First-principles data

- Rh2Pd in P-3m1, (0001) surface, 6.6 Å film: DFT (PBEsol) work function 5.30 eV
- trigonal SrScPt₂Ga₂ in P-3m1, (11-20) surface, film thickness 8.8 Å: r2SCAN+SOC work function 3.63 eV